Calculated properties

- BiAlGeO5 (space group C2/c): r2SCAN meta-GGA mean Bader charge (Bi) 2.02 e, mean Bader charge (Al) 2.60 e, mean Bader charge (Ge) 2.45 e, mean Bader charge (O) -1.41 e
- ordered TiPdAuIn0.5Al0.5 (space group P-4m2): r2SCAN meta-GGA field gradient Vzz (Pd) 2.82 ×10²¹ V/m², field gradient's asymmetry (Pd) 0.87, quadrupole coupling size (Pd) 44.9 MHz, highest NQR line (Pd) 12.1 MHz, field gradient Vzz (In) 3.48 ×10²¹ V/m², field gradient's asymmetry (In) 0.00